Within GFN1-xTB (tight binding), Mo4S5Se3 (space group Pm) (Pm order with 55% unlike pairs) (remark: doubtful: it relaxed to a cell whose proportions differ from the given one's by over 8%) is found to have an energy relative to the Pm order with 50% unlike pairs of -1.799 meV/atom. monoclinic ordered SnS1.25Se0.75 (space group Pm) (Pm configuration, 54% heteroatomic pairs) was studied in HSEsol (remark: doubtful: it includes the strain energy of another functional's geometry), where its energy relative to the Pm order with 50% unlike pairs equals 1.148 meV/atom. Within HSE06, BAlSbAs (space group Cm) (remark: doubtful: it includes the strain energy of another functional's geometry) is found to have an energy relative to the Pm order with 50% unlike pairs of -42.19 meV/atom.